Computed values

crystal & symmetry & method & remark & energy relative to the composition-weighted average of SrCd$_{2}$N$_{2}$ and BaCd$_{2}$N$_{2}$ in their P-3m1 forms [meV atom⁻¹] \\
\hline
BaSr2Cd6N6 & P-31m & HSE06 & doubtful: it includes the strain energy of another functional's geometry & 8.031 \\